{"compound": "GaN", "space_group": "P63mc", "system": "ordered alloy with In on 1 of 6 Ga sites, wurtzite structure, neutral Ga5InN6 cell of symmetry P31m, in tension along [0001], other stresses relaxed", "method": "r²SCAN", "d(Ga–N) of the most stretched bond at tensile strain ε = 12.5% [Å]": 2.275, "d(Ga–N) of the most stretched bond at tensile strain ε = 13.8% [Å]": 2.355, "d(Ga–N) of the most stretched bond at tensile strain ε = 15% [Å]": 2.506}